First-principles data

At the HSE06 on r2SCAN geometries level, a Ga atom (bonded to 4 O; to 5 O without the defect; 2.75 Å from the defect) at an O vacancy holding one H (charge -1; as H on metal; the missing O was bonded to 1 In, 1 Ga and 2 Zn; nearest metals Ga at 1.2 Å, Ga at 1.7 Å, Ga at 2.8 Å, Zn at 3.0 Å and In at 3.3 Å) in amorphous InGaZnO$_{4}$ quenched at 3 K/ps (remark: such values missed their lab check; a learned potential made the glass; it may ionize in a larger cell; metals trap two of the electrons, and in HSE06 such forms are almost never as stable as charge +1) shows a NQCC C_Q for Ga-71 of 14.8 MHz.
At the ωB97X-D3(BJ) level, gaseous InMe3(PMe3)⁺ (doublet, cation of: trimethyl(trimethylphosphine)indium) shows a distance from the In centre to the nearest ligand C atom of 2.120 angstrom, a longest In(center)–C(ligand) distance of 2.634 angstrom, a distance between In and P of 2.603 angstrom, a C-In-C bond angle (min.) of 95 °, a widest angle at indium between two In–C bonds of 144 ° and a min ∠C-In-P of 93 °.
According to r2SCAN+rVV10 with HSE06 band edges, niobium substituting for tin in romarchite (SnO) (remark: an unsure finite-size correction; less sure for a partly filled d or f shell; a charge may not be stable; this method missed its lab check) has a (2+/1+) CTL above the VBM of 0.24 eV and a (2+/1+) CTL below the CBM of 0.03 eV.
According to rev-vdW-DF2, CH$_{3}$CNCH$_{3}$(a) → CH$_{3}$NCCH$_{2}$(a) + H(a) on the Ru(10-11) facet has a C-H separation at the saddle point for the dissociating bond of 1.58 angstrom, a ν$_{imag}$ of the transition state (magnitude, slab frozen) of 848 cm-1, a q$_{Bader}$(ads) at the TS of -0.58 e and a change in forward activation energy on including zero-point energy of -0.14 eV.